Calculated properties

According to r2SCAN meta-GGA, an O atom (bonded to 1 Ga and 3 Zn; 3.88 Å from the defect) at an O vacancy holding one H (charge +1; as H on metal; the missing O was bonded to 1 In, 1 Ga and 2 Zn; nearest metals Ga at 1.9 Å, Zn at 2.0 Å, In at 2.1 Å, Zn at 2.6 Å and Ga at 3.5 Å) in a-InGaZnO4 (cooling rate 270 K/ps) (remark: such values missed their lab check; a learned potential made the glass; the sign means little, as η is near 1) has a ¹⁷O QCC (C_Q) of 2.76 MHz and an asymmetry parameter η of the electric field gradient tensor of 0.96.